Calculated properties

At the DFT (r2SCAN) level, CuNiSn (P4/nmm) shows a resistivity from phonons at 300 K (in the basal plane) of 9.691 μΩ cm, a resistivity from phonons at 300 K (along c) of 7.645 μΩ cm, an electron-phonon coupling constant λ of 0.294 and an electrons' mean free path at 300 K of 10.38 nm.